Simulation summary

Compound, Space group, System, Functional, Result
Ag2AuPd, #164, -, LAK, density of states within about 0.2 eV of the Fermi level 0.279 states/eV per atom; mean Fermi velocity 8.614 10⁵ m/s
GaAl4PAs4, R3m, +3.38% shear strain between [1-100] and [11-20], GFN1-xTB (tight binding), energy relative to the unstrained cell 2.669 meV/atom; shear stress 1.151 GPa